Relaxed structures from a DFT study of these cases:
- an O vacancy with added 2 H near the interface of amorphous SiO2 on amorphous InGaZnO4
- an O vacancy near the interface of amorphous SiO2 on amorphous InGaZnO4

They can include metastable forms and reference structures, such as a clean host or a free molecule. Learned potentials proposed many of the starting structures, and made any amorphous part.

A periodic cell (Ga20H2In20O149Si35Zn20, charge +4), relaxed in r2SCAN:
246
Lattice="11 0 0 0 11 0 0 0 26.3236" pbc="T T T"
Si 9.213 10.16 0.117
O 7.522 10.034 0.235
O 4.527 10.338 0.313
Zn 0.506 5.784 0.377
O 6.658 1.957 0.47
Zn 8.797 2.271 0.456
O 1.556 7.483 0.503
O 4.649 3.827 0.623
Ga 6.151 0.221 0.717
O 9.594 0.598 0.693
O 2.148 2.575 0.678
In 5.444 5.855 0.927
O 9.615 6.031 0.886
O 1.863 10.422 0.879
O 6.72 7.476 1.121
O 9.972 9.096 1.115
Ga 0.829 8.744 1.761
Zn 3.045 3.964 1.912
In 8.718 7.535 1.867
O 9.129 3.387 2.022
In 1.918 1.147 2.143
O 1.201 4.847 2.053
H 9.097 0.551 2.275
Zn 4.419 9.556 2.508
O 5.845 10.967 2.516
Ga 10.78 3.777 2.691
O 4.426 5.495 2.757
O 2.654 8.52 2.792
O 10.871 7.572 3.006
O 8.706 0.676 3.193
O 0.454 2.123 3.222
Zn 7.972 2.557 3.235
O 3.276 0.044 3.386
O 3.193 2.647 3.451
O 0.426 10.119 3.531
O 8.133 8.605 3.565
Zn 7.289 10.292 3.631
Zn 0.923 6.1 3.694
Zn 3.768 7.117 3.731
O 6.215 2.901 3.78
Ga 5.582 4.616 3.927
In 4.916 1.275 4.093
O 7.056 5.704 4.106
Ga 2.143 9.779 4.1
O 10.541 4.76 4.263
O 5.142 8.413 4.271
In 10.456 0.847 4.539
In 9.973 8.675 4.643
O 2.39 6.447 4.91
Zn 6.883 7.592 4.923
Ga 2.378 2.326 5.127
In 8.774 5.267 5.124
O 6.307 10.982 5.212
O 8.907 2.416 5.275
O 4.718 4.655 5.549
O 1.234 0.973 5.665
O 8.733 7.255 5.765
O 2.64 9.388 5.779
O 9.416 10.51 5.831
O 3.926 1.654 5.95
O 1.785 3.844 5.996
Zn 4.976 9.365 6.008
O 0.183 7.82 6.146
H 9.158 2.741 6.189
Ga 3.044 5.205 6.221
In 7.719 0.972 6.405
Ga 1.938 7.875 6.58
Zn 0.166 4.138 6.849
Ga 5.367 3.748 7.038
O 6.271 8.028 6.995
O 9.572 5.095 7.072
Ga 9.967 7.021 7.347
In 1.947 10.833 7.347
O 6.081 2.08 7.359
O 2.952 6.613 7.406
O 4.344 10.197 7.63
Ga 4.558 1.015 7.721
O 6.648 4.91 7.718
O 8.965 2.49 7.849
Zn 9.882 10.191 7.786
O 3.776 4.165 7.871
Ga 7.395 8.923 8.141
O 7.691 10.839 8.152
Zn 5.657 6.549 8.322
O 9.177 8.451 8.268
O 1.698 8.92 8.3
O 0.198 0.335 8.449
O 2.84 1.399 8.494
Ga 7.976 3.884 8.577
O 0.308 6.424 8.639
Ga 2.558 3.2 8.802
O 0.701 3.551 8.776
Zn 10.37 1.927 9.147
In 2.304 7.079 9.412
O 4.469 7.499 9.486
Ga 6.946 0.936 9.556
Ga 10.753 5.017 9.632
O 5.125 0.642 9.672
O 6.998 2.833 9.838
O 8.91 4.93 9.812
In 4.76 9.504 9.831
O 6.83 8.906 9.88
Zn 0.974 9.604 10.06
O 3.429 3.106 10.476
O 6.109 5.574 10.617
Zn 5.345 3.683 10.668
O 3.164 5.742 10.734
O 2.925 10.069 10.794
O 10.346 10.239 10.804
In 3.164 1.087 10.969
O 7.803 0.424 11.064
O 9.872 2.325 11.108
Ga 7.881 5.687 11.25
O 1.398 8.001 11.167
In 8.459 9.364 11.182
O 0.464 4.986 11.308
Ga 4.693 6.579 11.366
Zn 2.334 4.295 11.623
O 8.804 7.2 11.69
Ga 10.661 0.743 11.866
O 1.306 1.575 11.882
In 7.879 2.358 11.909
O 4.789 8.355 12.059
O 5.742 2.427 12.204
Zn 10.487 3.801 12.498
In 0.334 6.83 12.515
O 7.766 4.387 12.563
In 2.761 8.897 12.802
O 3.603 1.117 13.036
O 4.595 5.498 13.086
O 7.646 9.336 13.119
O 9.911 10.964 13.385
O 5.925 0.056 13.516
Si 5.135 1.466 13.455
O 2.377 4.135 13.533
O 2.289 6.818 13.473
O 10.231 5.449 13.632
Ga 5.792 9.032 13.573
Zn 8.542 7.681 13.674
O 10.425 8.325 13.653
O 1.363 10.14 13.719
O 10.804 2.581 13.936
In 1.9 2.002 13.985
O 8.22 1.981 14.03
In 6.114 4.162 13.994
Si 3.17 5.527 13.97
Zn 7.849 0.048 14.079
Si 10.84 9.819 14.137
O 6.549 7.473 14.391
O 4.122 9.154 14.519
O 5.225 2.46 14.693
Si 9.51 2.47 14.933
Si 9.808 5.389 15.202
O 8.675 6.569 15.424
O 9.163 3.943 15.502
O 3.519 5.599 15.529
O 6.478 5.122 15.69
Si 7.01 6.607 15.695
O 10.355 9.928 15.69
O 2.099 1.985 15.952
O 9.854 1.471 16.138
O 0.103 5.663 16.094
Si 4.093 9.656 16.093
O 5.43 10.562 16.221
O 7.917 10.809 16.361
O 2.771 10.488 16.453
Si 9.545 10.96 16.636
Si 2.471 0.959 17.122
O 4.391 3.682 17.073
Si 3.622 5.08 17.072
O 6.681 7.359 17.071
O 4.27 8.438 17.119
Si 6.527 0.167 17.229
O 6.312 1.756 17.409
O 2.111 4.961 17.648
Si 0.597 5.525 17.628
Si 5.292 7.467 17.917
O 3.788 1.361 17.994
Si 4.956 2.482 17.971
O 4.498 6.072 18.007
O 1.251 0.86 18.169
O 9.895 10.741 18.175
O 0.54 7.015 18.258
O 10.579 4.555 18.43
O 6.515 10.469 18.684
Si 10.907 0.707 19.026
O 10.076 2.081 19.207
O 5.324 3.057 19.446
O 5.765 8.05 19.357
O 2.565 8.113 19.576
Si 10.327 3.587 19.701
Si 1.107 7.415 19.708
Si 5.862 9.596 19.884
O 4.322 9.967 20.243
O 3.106 4.1 20.391
O 0.25 0.079 20.46
O 0.132 8.448 20.482
O 0.636 3.54 20.64
O 9.07 4.117 20.607
O 1.268 6.067 20.579
Si 4.675 3.883 20.658
Si 3.307 8.849 20.819
O 5.294 5.375 20.861
Si 1.742 4.613 21.06
Si 0.597 9.766 21.318
O 6.66 9.793 21.27
O 4.032 7.688 21.716
O 2.171 9.615 21.681
O 4.872 3.07 22.049
Si 5.01 6.445 22.037
Si 8.779 4.002 22.186
O 6.459 7.039 22.422
O 7.47 3.123 22.509
O 1.912 4.721 22.669
O 10.826 9.877 22.724
O 6.019 0.894 22.848
Si 6.707 10.435 22.768
O 10.12 3.421 22.893
O 8.557 5.464 22.94
O 8.886 8.125 22.867
Si 6.052 2.49 22.972
O 8.294 10.696 23.036
Si 7.862 6.928 23.159
O 4.373 5.608 23.317
Si 9.405 9.587 23.372
Si 2.937 5.051 23.85
O 6.056 9.502 23.917
Si 10.543 3.446 24.445
O 5.743 2.907 24.53
O 2.983 3.672 24.745
O 0.694 2.359 24.779
O 2.381 6.295 24.771
O 7.59 6.932 24.784
O 10.88 4.932 25.046
O 9.616 9.641 24.982
O 2.764 9.091 25.121
O 2.876 0.886 25.18
O 9.092 3.187 25.188
Si 2.204 2.386 25.375
In 8.706 5.287 25.535
In 6.253 8.421 25.59
Si 2.768 7.56 25.701
Si 2.989 10.463 25.965
Si 5.921 3.268 26.079
O 4.326 7.329 26.207
O 6.893 4.572 26.317

A periodic cell (Ga20H2In20O149Si35Zn20, charge +4), relaxed in r2SCAN:
246
Lattice="11 0 0 0 11 0 0 0 26.3236" pbc="T T T"
O 7.563 10.015 0.141
Si 9.244 10.119 0.071
O 4.663 10.322 0.131
O 6.712 1.96 0.466
Zn 8.844 2.252 0.508
Zn 0.492 5.816 0.452
O 1.503 7.549 0.496
Ga 6.223 0.217 0.65
O 9.656 0.564 0.603
O 4.667 3.788 0.636
O 2.156 2.53 0.735
O 2.015 10.433 0.823
In 5.412 5.849 0.901
O 9.593 6.04 0.945
O 9.933 9.069 1.137
O 6.625 7.532 1.168
Ga 0.812 8.846 1.755
Zn 3.04 3.924 1.927
In 8.636 7.524 1.875
O 9.192 3.337 2.069
O 1.178 4.866 2.132
H 9.275 0.443 2.185
In 1.966 1.053 2.205
O 5.982 10.856 2.438
Zn 4.615 9.416 2.535
O 4.421 5.436 2.731
O 2.835 8.458 2.715
Ga 10.805 3.75 2.786
O 8.901 0.529 3.114
O 10.977 7.687 3.129
O 0.737 10.323 3.153
O 0.58 2.167 3.326
Zn 8.156 2.429 3.369
O 3.303 2.599 3.438
O 3.494 10.967 3.428
Zn 7.475 10.238 3.539
O 6.32 2.853 3.696
Zn 3.772 7.042 3.703
O 8.145 8.468 3.657
Ga 5.632 4.549 3.841
Zn 0.849 6.094 3.763
In 5.082 1.228 3.992
O 7.142 5.574 4.001
Ga 2.27 9.705 3.987
O 5.214 8.294 4.255
In 10.609 0.758 4.514
O 10.518 4.662 4.451
In 9.9 8.363 4.836
O 2.411 6.34 4.909
Zn 6.904 7.361 4.878
O 6.508 10.96 5.114
Ga 2.616 2.297 5.152
O 8.985 2.3 5.191
In 8.513 4.826 5.418
O 1.544 0.851 5.54
O 4.805 4.636 5.501
O 2.315 9.174 5.671
Zn 5.271 9.496 5.797
O 9.708 10.3 5.773
O 4.299 1.908 5.944
O 8.655 6.914 5.896
Ga 3.174 5.161 6.13
Zn 0.078 3.799 6.195
O 0.161 7.316 6.15
O 2.038 3.704 6.275
In 7.943 0.924 6.379
Ga 1.87 7.673 6.582
H 10.911 2.181 6.67
Ga 5.449 3.354 6.78
O 6.277 8.051 6.927
O 7.104 4.219 6.966
O 9.727 4.751 7.25
In 2.101 10.638 7.227
O 4.244 10.155 7.264
O 3.123 6.524 7.401
Ga 9.97 6.688 7.445
O 6.253 1.709 7.5
Ga 4.664 0.821 7.841
Zn 9.923 9.978 7.796
Zn 4.839 7.329 7.884
O 7.882 10.578 8.026
O 4.243 3.978 8.084
O 1.684 8.746 8.248
Ga 7.462 8.735 8.169
O 8.805 2.023 8.259
O 9.234 8.212 8.28
O 0.365 0.071 8.376
O 2.922 1.308 8.399
Zn 10.721 1.866 8.375
Ga 8.128 3.77 8.459
Ga 2.663 3.137 8.623
O 0.365 6.28 8.736
O 0.836 3.366 8.949
Ga 7.178 1.067 9.261
In 2.176 7.08 9.522
O 5.304 0.489 9.634
Ga 10.783 4.79 9.604
O 4.263 7.728 9.619
O 8.903 4.92 9.745
O 6.894 2.992 9.767
O 6.896 8.768 9.914
Zn 5.177 3.965 10.005
Zn 1.007 9.703 9.992
In 4.941 9.547 10.279
O 3.386 3.094 10.418
O 6.078 5.687 10.578
O 3.173 5.71 10.694
O 10.347 10.328 10.74
O 7.816 0.495 10.923
O 2.909 10.134 10.86
In 3.095 1.151 10.994
Ga 7.857 5.72 11.147
In 8.508 9.392 11.112
O 1.301 8.111 11.196
O 9.747 2.49 11.322
O 0.408 4.983 11.336
Ga 4.664 6.591 11.372
Zn 2.267 4.257 11.552
O 8.842 7.202 11.691
Ga 10.547 0.877 11.775
In 7.714 2.487 11.769
O 1.236 1.616 11.906
O 4.764 8.395 12.14
O 5.679 2.461 12.295
In 0.179 6.86 12.438
O 7.719 4.489 12.537
Zn 10.362 3.86 12.575
In 2.651 8.928 12.842
O 7.584 9.379 13.021
O 3.546 1.109 13.076
O 4.525 5.613 13.103
O 9.852 0.007 13.312
O 2.177 6.845 13.438
Si 5.069 1.487 13.501
O 2.354 4.151 13.487
O 5.877 0.068 13.554
O 10.343 8.38 13.637
O 10.186 5.486 13.674
Zn 8.473 7.731 13.658
Ga 5.727 9.105 13.653
Zn 7.859 0.14 13.828
O 1.293 10.194 13.775
In 6.02 4.195 13.853
Si 3.077 5.567 13.945
In 1.817 2.044 13.966
O 8.146 2.036 14.009
O 10.756 2.652 14.047
Si 10.757 9.875 14.12
O 6.554 7.598 14.43
O 4.031 9.184 14.559
O 5.15 2.508 14.728
Si 9.405 2.51 14.958
Si 9.737 5.409 15.232
O 8.615 6.605 15.437
O 9.042 3.985 15.523
O 3.398 5.617 15.518
O 6.369 5.174 15.563
Si 6.955 6.63 15.693
O 10.248 9.992 15.659
O 2.143 2.015 15.93
O 0.021 5.655 16.142
Si 4.01 9.684 16.135
O 9.721 1.514 16.175
O 5.333 10.609 16.241
O 7.834 10.788 16.417
O 2.69 10.508 16.53
Si 9.444 10.989 16.644
Si 2.431 1.006 17.142
O 4.385 3.72 17.064
Si 3.546 5.083 17.051
O 6.601 7.315 17.093
O 4.215 8.461 17.146
Si 6.459 0.18 17.244
O 6.265 1.774 17.418
O 2.048 4.889 17.644
Si 0.548 5.496 17.659
Si 5.215 7.466 17.939
O 3.737 1.42 18.019
Si 4.929 2.523 17.982
O 4.386 6.09 18.006
O 1.17 1.005 18.138
O 9.87 10.761 18.167
O 0.558 6.989 18.279
O 10.526 4.55 18.482
O 6.426 10.484 18.698
Si 10.853 0.741 19.023
O 9.995 2.085 19.278
O 5.304 3.096 19.45
O 5.708 8.05 19.369
O 2.57 8.088 19.623
Si 1.11 7.39 19.734
Si 10.281 3.593 19.762
Si 5.825 9.595 19.907
O 4.297 9.966 20.307
O 0.292 0.071 20.408
O 3.074 4.061 20.424
O 0.122 8.437 20.472
O 1.254 6.047 20.612
O 0.608 3.523 20.673
Si 4.649 3.887 20.685
O 9.052 4.149 20.685
O 5.234 5.39 20.882
Si 3.291 8.837 20.874
Si 1.719 4.589 21.1
Si 0.579 9.762 21.297
O 6.676 9.79 21.259
O 2.138 9.602 21.712
O 4.019 7.693 21.78
O 4.886 3.063 22.058
Si 4.985 6.437 22.087
Si 8.775 3.997 22.267
O 6.45 6.995 22.453
O 7.48 3.089 22.553
O 1.895 4.7 22.705
O 10.768 9.908 22.667
O 6.006 0.872 22.85
Si 6.681 10.406 22.772
O 8.877 8.09 22.864
Si 6.05 2.467 22.993
O 10.132 3.434 22.953
O 8.528 5.441 23.053
O 8.256 10.652 23.111
Si 7.838 6.922 23.221
O 4.348 5.598 23.359
Si 9.393 9.55 23.375
Si 2.902 5.064 23.896
O 5.996 9.438 23.858
O 5.733 2.881 24.546
Si 10.555 3.449 24.511
O 0.705 2.361 24.831
O 2.959 3.712 24.818
O 2.329 6.329 24.77
O 7.573 6.975 24.844
O 9.702 9.559 24.967
O 2.94 0.928 25.147
O 10.886 4.937 25.117
O 2.795 9.102 25.066
O 9.099 3.191 25.239
Si 2.218 2.388 25.426
In 8.711 5.297 25.566
In 6.159 8.458 25.601
Si 2.726 7.594 25.698
Si 3.084 10.481 25.893
Si 5.942 3.257 26.09
O 4.279 7.318 26.205
O 6.88 4.593 26.3

A periodic cell (Ga20H2In20O149Si35Zn20), relaxed in r2SCAN:
246
Lattice="11 0 0 0 11 0 0 0 26.3236" pbc="T T T"
O 7.585 10.06 0.145
Si 9.268 10.145 0.12
O 6.719 1.992 0.408
Zn 8.835 2.269 0.505
Zn 0.488 5.863 0.511
O 1.514 7.595 0.517
O 9.681 0.606 0.594
O 4.631 3.828 0.597
Ga 6.236 0.255 0.676
O 2.139 2.616 0.722
O 2.108 10.55 0.826
In 5.384 5.889 0.952
O 9.601 6.107 0.958
O 6.67 7.525 1.148
O 9.951 9.103 1.181
Ga 0.843 8.805 1.934
O 9.12 3.422 2.015
Zn 2.97 3.993 1.991
In 8.665 7.563 1.969
In 1.942 1.117 2.206
O 1.106 4.9 2.164
H 9.273 0.554 2.337
O 5.981 10.858 2.433
O 4.286 5.494 2.719
Zn 4.577 9.437 2.673
Ga 10.72 3.779 2.806
O 2.64 8.552 2.836
O 8.857 0.677 3.229
O 0.461 2.156 3.246
O 10.836 7.655 3.164
O 0.682 10.359 3.201
Zn 7.983 2.589 3.3
O 6.074 2.93 3.265
O 3.513 0.009 3.388
O 3.167 2.626 3.472
Zn 7.456 10.321 3.612
Zn 3.62 7.096 3.732
O 8.066 8.526 3.708
Ga 5.527 4.586 3.815
Zn 0.71 6.085 3.893
In 5.076 1.286 3.994
O 7.029 5.612 4.026
Ga 2.222 9.926 4.155
O 5.109 8.304 4.264
O 10.432 4.645 4.475
In 10.64 0.821 4.61
O 2.335 6.289 4.946
Zn 6.827 7.385 4.899
In 9.82 8.428 4.9
Ga 2.606 2.266 5.213
O 8.223 2.692 5.212
O 6.409 10.981 5.152
O 1.702 0.655 5.44
O 4.74 4.598 5.5
In 8.374 4.821 5.496
O 2.5 9.137 5.736
O 9.614 10.394 5.805
O 8.632 6.911 5.917
Zn 5.161 9.488 5.858
O 4.3 1.921 5.967
H 10.632 2.095 6.088
O 0.149 7.371 6.147
Zn 10.965 3.695 6.224
Ga 3.1 5.105 6.162
O 1.967 3.634 6.342
In 7.89 0.996 6.378
Ga 1.873 7.666 6.594
Ga 5.438 3.429 6.853
O 6.233 8.022 6.896
O 6.957 4.463 7.196
O 9.692 4.752 7.303
In 2.067 10.612 7.322
O 3.09 6.479 7.423
Ga 9.947 6.705 7.431
O 4.267 10.15 7.434
O 6.21 1.78 7.552
Ga 4.619 0.882 7.831
Zn 9.86 10.067 7.812
Zn 4.895 7.12 7.886
O 7.796 10.606 8.03
O 4.157 3.998 8.11
Ga 7.428 8.742 8.119
O 8.767 2.05 8.275
O 9.212 8.25 8.268
O 1.664 8.727 8.27
O 2.87 1.323 8.373
O 0.314 0.106 8.467
Ga 8.097 3.801 8.498
Ga 2.562 3.128 8.612
O 0.355 6.305 8.726
O 0.731 3.319 8.927
Zn 10.506 1.762 9.11
Ga 7.106 1.092 9.264
In 2.187 7.052 9.526
Ga 10.774 4.801 9.551
O 4.282 7.661 9.592
O 5.201 0.565 9.688
O 6.863 3.01 9.812
O 8.914 4.881 9.813
O 6.852 8.742 9.869
Zn 5.133 3.963 10.017
Zn 0.984 9.69 10.012
In 4.888 9.541 10.13
O 3.331 3.088 10.413
O 6.094 5.666 10.63
O 3.189 5.708 10.746
O 7.746 0.473 10.897
O 2.901 10.118 10.862
O 10.35 10.284 10.855
In 3.192 1.135 11.012
In 8.457 9.407 11.041
O 9.811 2.341 11.204
Ga 7.875 5.692 11.179
O 1.314 8.077 11.205
O 0.416 4.969 11.302
Ga 4.687 6.605 11.372
Zn 2.258 4.25 11.565
In 7.732 2.435 11.739
O 8.869 7.177 11.693
Ga 10.623 0.796 11.91
O 1.296 1.565 11.95
O 4.773 8.405 12.107
O 5.696 2.449 12.305
In 0.168 6.842 12.417
Zn 10.352 3.816 12.483
O 7.788 4.426 12.548
In 2.674 8.905 12.807
O 7.596 9.365 12.964
O 3.584 1.104 13.113
O 4.565 5.622 13.135
O 9.91 10.977 13.443
Si 5.111 1.491 13.533
O 2.397 4.151 13.511
O 2.193 6.836 13.453
O 5.906 0.066 13.591
Zn 8.486 7.735 13.617
Ga 5.761 9.109 13.596
O 10.221 5.443 13.659
O 10.372 8.322 13.713
Zn 7.883 0.112 13.794
O 1.337 10.114 13.836
In 6.048 4.148 13.852
Si 3.111 5.577 13.947
O 8.197 2.015 13.979
In 1.875 2.063 13.985
O 10.786 2.633 13.984
Si 10.806 9.806 14.192
O 6.578 7.636 14.468
O 4.072 9.181 14.549
O 5.19 2.482 14.777
Si 9.457 2.483 14.915
Si 9.759 5.384 15.201
O 8.636 6.566 15.434
O 9.105 3.946 15.528
O 6.383 5.169 15.55
O 3.404 5.646 15.537
Si 6.979 6.618 15.673
O 10.31 9.928 15.747
O 2.076 1.997 15.966
O 9.783 1.488 16.143
O 0.041 5.655 16.126
Si 4.055 9.685 16.108
O 5.364 10.625 16.257
O 7.874 10.798 16.443
O 2.735 10.494 16.536
Si 9.488 10.982 16.649
Si 2.449 0.992 17.14
O 4.365 3.732 17.077
Si 3.565 5.111 17.057
O 6.657 7.277 17.108
O 4.277 8.465 17.129
Si 6.492 0.203 17.237
O 6.295 1.795 17.43
Si 0.56 5.53 17.638
O 2.066 4.945 17.673
Si 5.267 7.469 17.923
O 3.764 1.412 18.013
Si 4.936 2.528 17.96
O 4.415 6.106 18.023
O 1.241 0.924 18.211
O 0.547 7.034 18.249
O 9.881 10.785 18.192
O 10.544 4.597 18.488
O 6.465 10.512 18.7
Si 10.887 0.742 19.041
O 10.059 2.114 19.256
O 5.313 3.106 19.435
O 5.747 8.071 19.359
O 2.574 8.147 19.572
Si 1.123 7.434 19.692
Si 10.31 3.619 19.751
Si 5.861 9.615 19.895
O 4.33 9.988 20.29
O 3.095 4.078 20.439
O 0.233 0.094 20.47
O 0.138 8.462 20.461
O 1.296 6.088 20.558
O 0.628 3.574 20.677
Si 4.673 3.891 20.677
O 9.063 4.144 20.664
Si 3.308 8.865 20.833
O 5.262 5.393 20.873
Si 1.742 4.64 21.091
O 6.708 9.828 21.245
Si 0.587 9.776 21.315
O 4.021 7.699 21.72
O 2.162 9.633 21.675
O 4.913 3.054 22.038
Si 5.002 6.459 22.064
Si 8.785 4.03 22.253
O 6.461 7.032 22.411
O 7.498 3.106 22.537
O 1.896 4.801 22.687
O 10.826 9.858 22.716
Si 6.741 10.423 22.771
O 6.054 0.886 22.87
O 10.142 3.491 22.949
O 8.885 8.116 22.867
Si 6.072 2.486 23.003
O 8.525 5.486 22.97
O 8.326 10.684 23.068
Si 7.836 6.948 23.214
O 4.355 5.637 23.332
Si 9.423 9.558 23.409
O 6.1 9.415 23.833
Si 2.896 5.154 23.895
O 5.732 2.938 24.526
Si 10.552 3.524 24.519
O 2.343 6.444 24.726
O 0.71 2.434 24.808
O 2.941 3.797 24.794
O 7.565 6.976 24.821
O 9.7 9.575 24.996
O 2.95 1.022 25.107
O 10.885 5.007 25.119
O 2.788 9.184 25.072
O 9.1 3.246 25.235
Si 2.218 2.467 25.428
In 8.692 5.338 25.645
In 6.177 8.508 25.644
Si 2.724 7.679 25.717
Si 3.123 10.578 25.88
Si 5.921 3.299 26.091
O 4.275 7.383 26.211
O 6.853 4.634 26.293
O 4.729 10.406 26.312

A periodic cell (Ga20H2In20O149Si35Zn20), relaxed in r2SCAN:
246
Lattice="11 0 0 0 11 0 0 0 26.3236" pbc="T T T"
Si 9.341 10.088 0.124
O 7.65 9.984 0.161
O 4.743 10.293 0.165
O 6.756 1.905 0.366
O 9.782 0.55 0.519
O 1.562 7.469 0.48
Zn 8.849 2.155 0.637
O 4.675 3.74 0.565
Zn 0.494 5.769 0.572
Ga 6.32 0.177 0.718
O 2.168 2.534 0.716
O 2.059 10.448 0.78
In 5.443 5.802 0.93
O 9.596 5.989 1.024
O 6.693 7.471 1.175
O 10.015 9.015 1.169
Ga 0.902 8.715 1.862
Zn 3.026 3.901 1.956
In 8.685 7.531 1.974
In 1.894 1.029 2.169
O 9.046 3.213 2.232
O 1.084 4.745 2.211
O 6.14 10.872 2.501
Zn 4.676 9.413 2.572
O 4.308 5.412 2.667
O 2.674 8.457 2.766
Ga 10.689 3.647 2.874
O 10.935 7.503 3.105
O 0.743 10.264 3.121
O 6.075 2.903 3.204
O 3.533 10.93 3.248
O 0.464 2.048 3.347
O 3.174 2.545 3.415
Zn 7.913 2.514 3.597
Zn 3.682 7.029 3.663
O 8.196 8.591 3.732
Ga 5.582 4.569 3.783
In 5.019 1.263 3.914
O 7.052 5.681 3.936
Zn 0.822 5.944 3.875
Zn 7.439 10.336 3.88
O 5.134 8.28 4.149
Ga 2.295 9.816 4.071
O 8.623 0.873 4.452
O 10.352 4.56 4.521
In 10.695 0.539 4.57
Zn 6.827 7.464 4.841
O 2.436 6.229 4.915
In 9.985 8.203 4.855
Ga 2.575 2.267 5.153
O 6.101 10.929 5.255
O 1.763 0.625 5.362
In 8.37 4.977 5.44
O 4.815 4.64 5.462
O 7.315 3.102 5.714
O 2.687 9.05 5.669
O 10.71 9.867 5.824
O 4.311 1.966 5.895
Zn 4.951 9.329 5.886
O 8.62 6.999 5.963
O 0.231 7.004 6.15
O 1.91 3.661 6.192
Ga 3.178 5.041 6.214
Zn 10.953 3.797 6.289
In 7.576 1.076 6.418
H 10.597 2.118 6.372
Ga 1.942 7.561 6.49
Ga 5.633 3.518 6.763
O 6.141 7.944 6.818
In 1.948 10.502 7.196
O 9.483 4.76 7.316
O 8.172 10.357 7.324
O 3.17 6.46 7.405
Ga 9.999 6.652 7.535
O 4.213 10.167 7.538
Ga 4.44 0.985 7.572
O 6.598 4.94 7.654
Zn 10.013 9.813 7.668
O 6.064 1.836 7.825
Ga 7.471 8.72 7.847
O 4.047 3.998 7.94
Zn 5.291 6.606 8
O 2.697 1.347 8.102
Zn 10.684 1.791 8.122
O 1.601 8.628 8.174
O 8.753 2.246 8.31
O 0.297 0.026 8.424
O 9.191 8.121 8.385
Ga 2.525 3.101 8.574
Ga 7.982 4.044 8.573
O 0.692 3.313 8.832
O 0.364 6.157 8.794
H 8.5 1.663 9.098
In 2.248 6.96 9.416
O 4.338 7.578 9.481
O 6.756 9.126 9.52
Ga 10.793 4.687 9.708
In 4.656 9.556 9.676
O 4.743 0.627 9.765
Zn 4.954 4.365 9.818
Ga 6.268 1.557 9.872
O 6.693 3.364 9.932
O 8.951 4.845 9.961
Zn 0.907 9.613 9.982
O 3.265 3.027 10.328
O 7.874 0.855 10.375
O 6.216 6 10.55
O 3.431 5.597 10.618
In 8.333 9.753 10.698
O 2.75 10.068 10.764
O 10.326 10.335 10.869
In 3.036 1.084 11.018
O 1.343 7.966 11.113
Ga 7.912 5.825 11.213
Ga 4.749 6.772 11.328
O 0.557 4.956 11.368
O 9.86 2.509 11.465
Zn 2.399 4.255 11.551
O 8.981 7.236 11.653
In 7.872 2.68 11.841
Ga 10.611 0.864 11.87
O 5.903 1.93 11.966
O 1.28 1.62 12.051
O 4.737 8.525 12.054
In 0.107 6.881 12.375
O 7.608 4.613 12.604
O 7.521 9.595 12.631
Zn 10.681 3.818 12.692
In 2.663 8.902 12.739
O 3.66 1.075 13.056
O 4.548 5.774 13.107
O 9.93 0.043 13.449
Si 5.213 1.455 13.375
O 2.151 6.862 13.447
Zn 8.502 8.042 13.383
O 2.457 4.168 13.491
Ga 5.749 9.214 13.527
O 10.216 5.483 13.685
O 10.382 8.396 13.711
Zn 7.936 0.176 13.786
O 1.374 10.154 13.793
O 5.959 0.094 13.882
In 6.031 4.455 13.945
Si 3.099 5.631 13.93
In 1.969 2.035 14.035
O 8.268 2.088 13.997
O 10.905 2.676 14.228
Si 10.842 9.875 14.181
O 5.259 2.666 14.412
O 6.812 7.88 14.409
O 4.087 9.168 14.543
Si 9.482 2.547 15.007
Si 9.782 5.452 15.243
O 3.451 5.637 15.507
O 9.076 4.024 15.557
O 6.373 5.476 15.604
O 8.739 6.667 15.564
Si 7.113 6.869 15.682
O 10.386 10.021 15.744
O 2.236 2.033 15.993
O 0.115 5.606 16.135
Si 4.041 9.633 16.114
O 9.695 1.537 16.249
O 5.375 10.497 16.384
O 2.752 10.503 16.534
O 7.906 10.72 16.496
Si 9.507 10.992 16.687
O 4.461 3.694 16.989
Si 3.665 5.089 17.019
O 6.673 7.574 17.063
O 4.147 8.379 17.12
Si 2.51 0.994 17.165
Si 6.525 0.136 17.283
O 6.319 1.743 17.36
Si 0.652 5.478 17.641
O 2.176 4.93 17.664
Si 4.996 2.51 17.934
Si 5.271 7.505 17.889
O 4.573 6.053 17.967
O 3.812 1.412 18.058
O 1.266 0.957 18.191
O 9.937 10.752 18.215
O 0.617 6.975 18.271
O 10.661 4.518 18.497
O 6.504 10.547 18.793
Si 10.944 0.708 19.058
O 10.093 2.059 19.315
O 5.722 8.079 19.346
O 5.404 3.125 19.381
O 2.634 8.075 19.628
Si 1.176 7.37 19.723
Si 10.394 3.567 19.777
Si 5.878 9.598 19.937
O 3.176 4.059 20.396
O 4.35 9.961 20.36
O 0.351 0.033 20.455
O 0.185 8.402 20.48
Si 4.753 3.871 20.645
O 1.329 6.017 20.584
O 0.718 3.485 20.691
O 9.171 4.128 20.702
O 5.341 5.367 20.874
Si 3.357 8.803 20.891
Si 1.82 4.572 21.085
Si 0.636 9.717 21.33
O 6.733 9.734 21.291
O 2.197 9.543 21.738
O 4.089 7.643 21.77
O 4.986 3 21.984
Si 5.072 6.4 22.091
Si 8.857 3.965 22.282
O 7.56 3.042 22.515
O 6.526 6.975 22.456
O 1.988 4.698 22.678
O 10.838 9.841 22.705
O 6.091 0.832 22.847
Si 6.76 10.359 22.806
O 8.945 8.047 22.868
Si 6.127 2.431 22.972
O 10.178 3.398 23.013
O 8.584 5.409 23.024
O 8.34 10.605 23.119
Si 7.907 6.882 23.245
O 4.438 5.539 23.337
Si 9.461 9.493 23.426
Si 2.975 5.054 23.89
O 6.08 9.394 23.886
O 5.781 2.888 24.489
Si 10.606 3.416 24.583
O 2.41 6.354 24.688
O 0.783 2.33 24.799
O 3.008 3.696 24.788
O 7.644 6.927 24.853
O 9.753 9.472 25.005
O 3.048 0.927 25.142
O 2.874 9.089 25.08
O 10.951 4.911 25.161
Si 2.285 2.369 25.424
O 9.184 3.147 25.355
In 8.751 5.253 25.657
Si 2.786 7.57 25.696
In 6.237 8.435 25.662
Si 3.164 10.475 25.916
Si 5.968 3.217 26.062
O 4.336 7.276 26.189
O 6.897 4.556 26.27
